First-principles data

Compound, System, Method, Remark, Result
one added water molecule (whole or as two hydroxyls) in amorphous In-Zn oxide (In:Zn = 5:1), "at a site beside a void where it rests at charge 0 as two hydroxyls, with O bonded to Zn at 2.01 Å, Zn at 2.06 Å, In at 2.16 Å, and O bonded to In at 2.25 Å, In at 2.27 Å, In at 2.28 Å, Fermi level at the conduction band minimum, against water vapour", HSE06 (relaxed in HSE06), "a learned potential made the glass; not checked against measurements, and a related check on crystals missed; without dispersion; one site in one model; includes a lasting rearrangement of the glass", ΔE_f (charge 0) -1.30 eV
oxygen interstitial in a-In2O3, "at a site where it rests at charge 0 as a peroxide ion, with O bonded to In at 2.17 Å, In at 2.46 Å, In at 2.46 Å, and O bonded to In at 2.12 Å, In at 2.22 Å, Fermi level at the conduction band minimum, against ½O2", r2SCAN, "a learned potential made the glass; not checked against measurements, and a related check on crystals missed; one site in one model; includes a lasting rearrangement of the glass", ΔE_f (charge 0) 0.77 eV; ΔE_f (charge -2) 0.05 eV
adsorbed BH2 on Ir(111) with preadsorbed F at 13.6 atoms/nm², A = 1.03 nm², r²SCAN+rVV10//rev-vdW-DF2, the same calculation in rev-vdW-DF2 missed its lab check on clean surfaces, "formation energy (reference species: BH3(g), H2(g)) -1.21 eV; E_ads − E_ads(clean surface), positive if weaker 1.41 eV"
Co(CH3C(O)CHC(CH2)O)(acac) adsorbed on Al/Co-terminated CoAl(110), acac: acetylacetonate, rev-vdW-DF2, this method missed its lab check; the program warned about an electronic state, "ΔE_form (ref. Co(s), CH4(g), H2O(g), H2(g)) 8.73 eV"
SiH2Cl adsorbed on Si-terminated C49-TiSi2(021) (axes a < c < b), -, RPBE//rev-vdW-DF2, the same calculation in rev-vdW-DF2 missed its lab check, formation energy w.r.t. SiH4(g) + HCl(g) + H2(g) -1.04 eV
CH3CHC adsorbed on Si-terminated PtSi(011) (axes b < a < c), -, RPBE//rev-vdW-DF2, the same calculation in rev-vdW-DF2 missed its lab check; the surface itself rearranges, "formation energy (reference species: CH4(g), H2(g)) 4.02 eV"
SiH2Cl adsorbed on Si-terminated tetragonal MoSi2(112) precovered with 4.0 N(CH3)2 per nm², A = 1.24 nm², optB88-vdW//rev-vdW-DF2, the same calculation in rev-vdW-DF2 missed its lab check on clean surfaces, formation energy w.r.t. SiH4(g) + HCl(g) + H2(g) -1.32 eV
interstitial H near the interface of SiO2 on Si(001) under 1.5% biaxial tension, "0.4 Å into the amorphous SiO2 from interface 1, bonded to 1 Si at charge +1, bonded to 1 H at charge -1, Fermi level at the VBM of Si, against H2 molecules", HISS, one site in one model; the defect moves or rebonds away from this site; not converged with the cell's size; its depth differs with its charge; not checked against measurements, "ΔE_f, charge state -1 2.29 eV"
cyclo[C(CH2CH3)(O)CCCHCH] adsorbed on Rh(211), -, r²SCAN+rVV10//rev-vdW-DF2, the same calculation in rev-vdW-DF2 missed its lab check; the slab's lower magnetic state isn't used, formation energy w.r.t. CH4(g) + H2O(g) + H2(g) 7.22 eV
V_O near the orthorhombic Hf0.5Zr0.5O2(100)/amorphous SiO2 interface, "3.0 Å into the orthorhombic Hf0.5Zr0.5O2 from interface 2, at a site bonded to 2 Hf + 1 Zr, Fermi level at the VBM of orthorhombic Hf0.5Zr0.5O2, against O2 molecules", r2SCAN, one site in one model; not converged with the cell's size; not checked against measurements, "ΔE_f, charge state 0 6.44 eV"
CH3CC adsorbed on the Si-terminated Mo5Si3(110) surface, -, RPBE//rev-vdW-DF2, the same calculation in rev-vdW-DF2 missed its lab check, "formation energy (reference species: CH4(g), H2(g)) 3.99 eV"
NiCl adsorbed on Ni-terminated δ-Ni2Si(100) (axes b < a < c), -, r²SCAN+rVV10//rev-vdW-DF2, the same calculation in rev-vdW-DF2 missed its lab check, "reaction energy of formation from solid nickel, gaseous HCl and gaseous H2 -1.45 eV"
CN adsorbed on Si-terminated ZrSi2(021) (axes c < a < b), -, rev-vdW-DF2, this method missed its lab check, formation energy w.r.t. CH4(g) + NH3(g) + H2(g) 1.86 eV
N vacancy in the near-interface region of a SiO2/Si3N4 heterostructure, "depth 6.2 Å from interface 2 into amorphous Si3N4, site bonded to 3 Si, E_F at VBM(a-Si3N4), relative to gas-phase N2 molecules", r2SCAN, one site in one model; not checked against measurements, "ΔE_f, charge state +2 3.16 eV; ΔE_f, charge state 0 3.99 eV; ΔE_f, charge state -1 6.18 eV; ΔE_f, charge state -2 8.64 eV; ΔE_f, charge state -3 11.27 eV"
CH3CH2CH2 adsorbed on the Co/Si termination of CoSi(100), -, r²SCAN+rVV10//rev-vdW-DF2, the same calculation in rev-vdW-DF2 missed its lab check; the slab's lower magnetic state isn't used, "formation energy (reference species: CH4(g), H2(g)) 1.22 eV"
CF3C(O)2CHC(O)CF(O)O/Cu(111) adsorption system, -, r²SCAN+rVV10//rev-vdW-DF2, the same calculation in rev-vdW-DF2 missed its lab check, ΔE_f [H2O(g)/CH4(g)/HF(g)/H2(g) reference] 11.03 eV